First-principles data

GGA-PBEsol gives monoclinic Au<sub>2</sub>GeS<sub>3</sub> (No. 9) (remark: doubtful) a minimum Au–neighbor distance d<sub>min</sub> of 2.321 Å.